First-principles data

Crystal, System, Functional, Angle O-Te-O [°]
gaseous TeO2F2⁺, "doublet, cation of: difluorodioxotellurium", ωB97X-D3(BJ), 119